Computed values

With RPBE//r²SCAN+rVV10, we obtain for the removal of one surface atom as SiI4(g) on Si₀.₅Ge₀.₅(100)-(2×1) with one H per dimer atom, after I substitution of 4.9 H per nm² (surface area of 1.23 nm² per cell) (remark: not checked against measurements; an upper bound; one random arrangement of the alloy) a ΔE_removal at the most favorable site found, with any ligands drawn from the surface of 2.57 eV.
With harmonic transition-state theory on rev-vdW-DF2, we obtain for BF* → B* + F* on B-precovered Mo(321) (23.4 B atoms/nm²) (in-plane cell area 1.11 nm²) (remark: this method missed its lab check on clean surfaces' barriers; the layer has a lower arrangement that the search missed) a 200 °C forward rate constant, log10(k/s⁻¹) of 1.1, a 300 °C forward rate constant, log10(k/s⁻¹) of 3.1 and a 400 °C forward rate constant, log10(k/s⁻¹) of 4.5.
Calculations on randomly placed interstitial O atoms in Ti (P6₃/mmc) (mean over directions with stationary atoms, 6.2 defects for every 100 sites of the host lattice) with PBEsol + Kubo-Greenwood (remark: not checked against measurements; the extrapolation to zero broadening is over 20% unsure) yield a residual resistivity ρ0 of 62.6 micro-ohm cm and a ρ_res/c (c = defect concentration) of 10 μΩ cm per % of sites.
Calculations on an isolated slab with 8 metal-atom layers built from bulk P42/nmc ZrO₂ in the (001) orientation (planes indexed using lattice constants 3.6, 3.6, 5.2 Å, after adsorption of 2 H₂O on each face of the 26 Å² cell) with r²SCAN on r²SCAN+rVV10 geometries (remark: the same calculation in r2SCAN+rVV10 missed its lab check; it may have no barrier to the lower form; only metastable) yield a γ_surf (mean of both faces, relative to the crystal and free H2O at 0 K) of 0.18 J m-2 and an adsorption energy per H₂O relative to the bare film (negative if favorable) of -0.975 eV.
Calculations on an In atom (bonded to 5 O; to 6 O without the defect; 2.54 Å from the defect) at an O vacancy (charge 0; the missing O was bonded to 1 In, 1 Ga and 1 Zn; nearest metals Zn at 1.7 Å, Ga at 1.7 Å, In at 2.5 Å, Ga at 2.6 Å and In at 2.9 Å) in am-InGaZnO₄ with r²SCAN (remark: such values missed their lab check, which had only other elements; a learned potential made the glass; includes a lasting rearrangement of the glass) yield a ¹¹⁵In C_Q of 216 MHz and a quadrupole asymmetry parameter η of 0.38.
With r²SCAN, we obtain for an O atom (neighbours Zn at 2.01 Å (which has 4 O), Zn at 2.02 Å (4 O), In at 2.07 Å (4 O), Zn at 2.13 Å (5 O); 2.55 Å from the defect) at an O vacancy (charge 0; the missing O was bonded to 3 In and 2 Zn; nearest metals In at 1.5 Å, Zn at 2.2 Å, Zn at 2.3 Å, In at 2.6 Å and In at 2.6 Å) in a-InZnO (In:Zn = 1:5) (remark: not checked against measurements; a learned potential made the glass; with the core hole its sign may differ) a ΔEB(O 1s, initial state) with respect to the pristine-film O average of 0.50 eV and an O 1s binding energy shift in the initial-state approximation, relative to the same atom without the defect of 0.78 eV.
With r²SCAN+rVV10, we obtain for the reaction C4H12NSi* + NH3 → C4H14N2Si + H* at a full inhibitor layer of bis(dimethylamino)dimethylsilane (bound by SiMe2(NMe2)2 + H* → SiC4H12N* + C2H7N; 2.1 per nm²) on amorphous SiO₂ film surface with an areal OH density of 4.1/nm² (A = 1.45 nm² per cell) (remark: one patch of a glass that a learned potential made; the slab has a lower form) a length of the new H-O bond in the product of 0.96 angstrom.
Calculations on the reaction Si-H* + Hf(MeCp)2Me(OMe) → Si-Hf(MeCp)2Me* + MeOH (Hf(MeCp)2Me(OMe) = methoxo(methyl)bis(methylcyclopentadienyl)hafnium) on Si(100)-(2×1):H with one H per dimer atom (A = 1.18 nm² per cell) with ωB97M-V//r²SCAN+rVV10 (remark: r2SCAN+rVV10 missed its lab check on barriers; a lower path may exist; the saddle may be that of another motion) yield a barrier height measured from the adsorbed state of 1.49 eV and a transition-state level, with the zero of energy at the separated reactants of 0.64 eV.
Calculations on an adsorbed Mo monomer at a type-B step (triangular microfacet) on Ru(0001) with transition-state theory on r²SCAN+rVV10 with PBEsol's prefactor (remark: this method missed its lab check on barriers; the slab's magnetism may be an artefact) yield a hop frequency per pathway on the terrace at 25 °C of 290 s⁻¹, a hop frequency per pathway on the terrace at 100 °C of 30000 s⁻¹, a hop frequency per pathway on the terrace at 250 °C of 6.1e+06 s⁻¹ and a hop frequency per pathway on the terrace at 400 °C of 1.1e+08 s⁻¹.
Calculations on silicon–carbon bond cleavage by the F⁻ ion in water for SiC or SiCO modeled as the cluster Si(OH)₃-CH₂CH₂SiH₃ (with 3 extra explicit water molecules and 1 M etchant, via an associative route) with r²SCAN-D4/SMD//B3LYP-D4 (remark: this method missed its lab check; the change with temperature is unreliable) yield a decadic logarithm of the Eyring–Polanyi rate per bond in s⁻¹ at 80 °C with etchant at 1 mol dm⁻³ of -10.9.
Calculations on S on Si's site in 4H-SiC (P63mc) (in its lowest form at each charge) with HSE (remark: it may have changed its form; not checked against measurements) yield a ΔE_form (-2% biaxial strain, (001) plane, q = 0) of 232 meV.
Calculations on Ni-doped polar orthorhombic Hf₀.₅Zr₀.₅O₂ (Pca2₁) with Ni on 9.38% of cation sites and charge-compensating vacancies on 4.69% of O sites (σ = 0, Zr₁₅Hf₁₄Ni₃O₆₁ SQS (one configuration), homogeneous P reversal through Pbcm, O anions traversing the metal planes) with r²SCAN (remark: not checked against measurements) yield a switching barrier Eb of 162.0 meV per formula unit, an energy offset of the reversed-polarization state from the starting state, without dopant migration of 40.7 meV per formula unit and a Psp (half the switching charge along c) of 72.3 μC/cm2.
With rev-vdW-DF2, we obtain for the reaction AlH3(N(CH3)3)* → AlH2(N(CH3)3)* + H* on Al-terminated θ-CuAl2(001) precovered with 2.2 dmap per nm² (1.83 nm² cell, dmap: 1-dimethylamino-2-propoxide) (remark: the saddle has no imaginary mode on a rigid slab; the surface itself rearranges) a length of the breaking Al-H bond in the transition state of 2.77 angstrom, a Bader charge on the adsorbate in the transition state (net) of -0.68 e and an E_ZPE(TS) − E_ZPE(IS) of -0.11 eV.
Calculations on an As_Zn center in zincite (ZnO) (defect charge +3, conc. 1E20 cm-3, w/o free-carrier scattering, directional avg.) with HSE06 (partly with r²SCAN force constants) + T-matrix and Boltzmann transport (remark: the same calculation in r2SCAN missed its lab check on dopants that give free carriers; the defect's scattering is probably a little low) yield a κ_lat at 300 K with the defect modeled as a pure force-constant perturbation of 27.8 W/mK.
Calculations on a free-standing 1.36 nm thick (111) film of Pt (Fm-3m) (6 atomic layers) with r²SCAN on rescaled PBEsol geometries yield a g(EF), electronic density of states per atom at the Fermi level of 1.89 states/(eV atom).
With ωB97X-D3(BJ), we obtain for gaseous RhBr(CO) (name: bromo(carbonyl)rhodium) a Hirshfeld charge of the rhodium atom of 0.40 e, a Hirshfeld charge of the bromine atom of -0.38 e, a Hirshfeld (stockholder) charge of bound CO of -0.02 e, a Hirshfeld spin density on Rh of 1.94, a Hirshfeld spin density on Br of 0.04 and a Hirshfeld Nα − Nβ for the carbonyl ligand of 0.02.